Computed values

## (11-20) Ti2CoAl surface (R3m), film thickness 8.5 Å
DFT (PBEsol) results
surface energy: 1.7 J/m²

## MgRh2Zn3 (P21/m), (010) surface, 4.0 Å film
DFT (r2SCAN) results
surface energy: 1.4 J/m²

## (0001) RhZn2Ga surface (P63/mmc), film thickness 4.0 Å
HSE12s results
remark: doubtful: it includes the strain energy of another functional's geometry
surface energy: 1.2 J/m²

## TiRhAs (P-62m), (10-10) surface, 5.6 Å film
hybrid DFT (HSE06) results
remark: doubtful: it includes the strain energy of another functional's geometry
surface energy: 2.1 J/m²